Calculated properties

formula, symmetry, case, measured, functional, remark, result
Ga₂AlAs₃ (010), Imm2, 12.1 Å film, -, HSE06@PBE, -, calculated band-gap energy 1.50 eV
GePtS₂Se₂, -, "point defect Sb_Se in a sheet, 1 in 12", -, DFT (PBE), "doubtful: the moment doesn't fit the electron count, so bands are partly filled on this k-mesh", net magnetic moment of the simulation cell (spin only) 0.505 μ_B; maximum local spin moment 0.085 μ_B
ordered AlP₀.₅As₀.₅, Pm, -, -, DFT (PBE), -, a-axis length 6.881 Å; cell length b 3.973 Å; unit cell dimension c 9.725 Å
ordered In₀.₅Ga₀.₅Se, -, freestanding sheet, -, rSCAN, -, valence band maximum below the vacuum level 6.14 eV
ordered Cs₀.₅K₀.₅CdCl₃, Fm-3m, -, -, HSE06@PBE, -, calculated band-gap energy 3.08 eV
Ge6Si, C2/m, "neutral Si vacancy, 56-atom cell, Si-rich", -, DFT-LDA, doubtful: it includes the strain energy of another functional's geometry, E_form 2.62 eV
MoGeSi, I4mm, "neutral Ge-on-Si antisite, 27-atom cell, from the pure elements", -, DFT (PBEsol), -, E_form 0.53 eV
VGe₂Sb, R3m, -, -, PET-MAD-S 1.6 (machine-learned potential), without LO-TO splitting, highest phonon wavenumber at q = 0 (without LO–TO splitting) 256 cm-1
Mg3Zn5O8, P3m1, -, -, DFT (PBEsol), -, a-axis length 3.259 Å; unit cell dimension c 20.63 Å
Sn₂Pb₃Se₄Te, I4mm, -, -, HSE06 hybrid DFT, "doubtful: the step to a band edge, which was taken from another method's bands, may not hold here", calculated energy gap between occupied and unoccupied states 0.000 eV
BN, P-6m2, "sheet, 3 layers", "BN (cubic, F-43m): electron affinity = -0.3 eV", DFT-LDA, -, electron affinity χ 1.78 eV
ordered Ga₀.₅Al₀.₅P (11-20), R3m, 3.9 Å film, -, HSE06@PBE, -, electron affinity χ 3.53 eV
Bi₂Te₃ (bismuth telluride), R-3m, -, formation enthalpy = -77.4 kJ/mol (298 K), PBE+D3(BJ), -, formation energy -0.23 eV per atom
HgZn₅Te₆ (010), Cm, 19.5 Å film, -, Stillinger-Weber (force field), -, E_surf 0.70 J/m2
BeFeCo₂, Fm-3m, -, -, WC, -, maximum local spin moment 2.410 μ_B
Ag3InBi2O6, C2/m, -, -, SevenNet-0 (machine-learned potential), doubtful: the cell and its end members may not have kept one structure, excess enthalpy over a mechanical mixture of R-3m AgInO₂ and R-3m AgBiO₂ 3.982 meV atom⁻¹